LiCoBO₃ in P1̄ | r2SCAN+U | electron mass (along b) 6.1 m_e
YAcWO₆ in P312 | DFT-r2SCAN | electron mass (in the ab plane) 4.7 m_e | electron mass (along c) 1.6 m_e
zinc orthovanadate in C2/c | DFT-r2SCAN | electron mass (at 9° from [101]) 3.1 m_e | electron mass (at 7° from [10−1]) 3.5 m_e | electron mass (along b) 6.2 m_e
SrHf₇O₁₅ in P1 | DFT-r2SCAN | electron mass (at 14° from a) 4.3 m_e | electron mass (at 14° from [1−1−1]) 7.2 m_e | electron mass (at 21° from [01−1]) 7.4 m_e
Cs₂Pa₃ReO₁₂ in R3̄m | DFT-r2SCAN | electron mass (in the ab plane) 5.8 m_e | electron mass (along c) 23 m_e
Mg₂ScCr₃Se₈ in R3̄m | DFT-r2SCAN | electron mass (in the ab plane) 0.98 m_e | electron mass (along c) 6.7 m_e
Rb₄IrO₅ in I4 | DFT-r2SCAN | electron mass (in the ab plane) 6.8 m_e | electron mass (along c) 1.3 m_e
Ag₃GeF₇ in Cm | DFT-r2SCAN | electron mass (at 15° from [101]) 0.64 m_e | electron mass (across that direction) 0.57 m_e
CsTcHBr₆ in P1̄ | r2SCAN+rVV10 | electron mass (at 2° from [10−1]) 5.6 m_e | electron mass (at 8° from [111]) 20 m_e | electron mass (at 19° from [01−1]) 48 m_e
cobalt perchlorate in R3̄ | r2SCAN+rVV10 | electron mass (in the ab plane) 25 m_e
C12H16N6Zn in Fddd | r2SCAN+rVV10 | electron mass (along a) 3.9 m_e | electron mass (along c) 5.5 m_e | electron mass (along b) 8.9 m_e
Cm₂Ti₂O₅S₂ in I4/mmm | DFT-r2SCAN | electron mass (in the ab plane) 0.63 m_e
Sr₂PuBr₆ in C2/m | r2SCAN+rVV10 | electron mass (along b) 0.20 m_e | electron mass (along a) 1.1 m_e | electron mass (normal to the ab plane) 34 m_e
KLiCdS₂ in C2/m | r2SCAN+rVV10 | electron mass (along b) 0.23 m_e | electron mass (along [101]) 0.34 m_e | electron mass (at 21° from [10−1]) 0.40 m_e
CoSeCl in P3m1 | r2SCAN+rVV10 | electron mass (in the ab plane) 1.2 m_e | electron mass (along c) 1.8 m_e
NaTaS₆ in Cc | DFT-r2SCAN | electron mass (along c) 2.0 m_e | electron mass (along b) 7.5 m_e | electron mass (normal to the bc plane) 11 m_e
Pb2WO5 in C2/m | DFT-r2SCAN | electron mass (at 5° from the normal to the ab plane) 0.67 m_e | electron mass (along b) 0.77 m_e | electron mass (at 5° from a) 2.2 m_e
CuFe₂H₂As₂O₁₀ in P1̄ | r2SCAN+U | electron mass (at 4° from [011]) 6.3 m_e | electron mass (at 23° from [01−1]) 11 m_e | electron mass (at 5° from the normal to the bc plane) 39 m_e
NaNdMo₂O₈ in I4̄ | DFT-r2SCAN | electron mass (in the ab plane) 1.6 m_e | electron mass (along c) 35 m_e
C₁₃H₉BCl₃N in P1̄ | r2SCAN+rVV10 | electron mass (at 12° from [10−1]) 1.0 m_e | electron mass (at 5° from [1−10]) 3.8 m_e | electron mass (at 4° from [111]) 27 m_e
AgCu₂F₈ in I222 | DFT-r2SCAN | electron mass (along c) 3.0 m_e | electron mass (along a) 3.1 m_e | electron mass (along b) 10 m_e
NaMgAsO₄ in Pnma | DFT-r2SCAN | electron mass (along c) 0.43 m_e | electron mass (along a) 0.47 m_e | electron mass (along b) 0.47 m_e
Cs3Au2Br in Immm | DFT-r2SCAN | electron mass (along b) 0.48 m_e | electron mass (along c) 0.63 m_e | electron mass (along a) 0.66 m_e
Mn5FeO12 in C2/m | r2SCAN+U+rVV10 | electron mass (at 17° from a) 1.3 m_e | electron mass (along b) 1.7 m_e | electron mass (at 17° from the normal to the ab plane) 2.0 m_e
LiNiPaO₄ in Imma | r2SCAN+U | electron mass (along b) 3.9 m_e
InPuSn2Cl8 in P-1 | r2SCAN+rVV10 | electron mass (at 2° from [1−10]) 6.4 m_e | electron mass (at 9° from [110]) 33 m_e
KCuP₂O₆ in C2/c | DFT-r2SCAN | electron mass (at 26° from the normal to the ab plane) 0.53 m_e | electron mass (along b) 0.72 m_e | electron mass (at 4° from [10−1]) 0.83 m_e
Cs2TaNiSe4 in C2/c | r2SCAN+rVV10 | electron mass (along b) 10 m_e | electron mass (along a) 16 m_e
Rb₃MoO₄ in Pmn2₁ | r2SCAN+U+rVV10 | electron mass (along c) 0.56 m_e | electron mass (along b) 0.62 m_e | electron mass (along a) 0.84 m_e
platinum dioxide in P6₃mc | r2SCAN+rVV10 | electron mass (in the ab plane) 0.88 m_e | electron mass (along c) 1.3 m_e
BiFeO3 in C2/c | r2SCAN+U | electron mass (at 20° from c) 2.7 m_e | electron mass (along b) 2.7 m_e | electron mass (at 20° from the normal to the bc plane) 4.5 m_e
NaIn₄I₅ in I4/m | r2SCAN+rVV10 | electron mass (in the ab plane) 0.38 m_e | electron mass (along c) 0.37 m_e